DFT results

r2SCAN+rVV10 gives Mo on Pb's site in rock-salt PbSe [Fm-3m] a nearest-neighbour Mo–Se distance, charge state +2 of 2.66 Å, a distance of the Mo atom from the lattice site, charge +2 of 0.01 Å, a nearest-neighbour Mo–Se distance, charge state +1 of 2.69 Å and a distance of the Mo atom from the lattice site, charge +1 of 0.02 Å.